Simulation summary

HSE run on Hf2Al (space group I4/mmm) finished: enthalpy of formation = -0.3 eV atom⁻¹
GGA-PBEsol run on wurtzite BeO (space group P63mc), +0.75% biaxial strain in the (11-20) plane finished: strain energy per atom = 0.933 meV atom⁻¹, mean in-plane stress (negative in compression) = 3.673 GPa
r²SCAN run on NiZn₄Cu₂ (space group I4/mmm, no. 139) finished: volume = 13 Å³ per atom
HSE12s run on Sc₆CuAuIn₄ (space group I4/mmm, no. 139) finished: density of states within about 0.4 eV of the Fermi energy = 0.506 states/eV per atom
GGA-PBEsol run on TlNaCdSnS₄ (space group I4̄, no. 82) finished: volume = 26 Å³ per atom
v2-sregTM run on Y₃Sc₂Al₂N₇ (space group I4/mmm, no. 139) finished: hole effective mass mh* harmonically averaged over directions = 0.362 m_e
AM05 run on Sc₂SeTe (space group R3̄m, no. 166) finished: enthalpy of formation = -1.4 eV atom⁻¹
GGA-PBEsol run on ScGaF₆ (space group R3̄, no. 148) finished: K0 = 16 GPa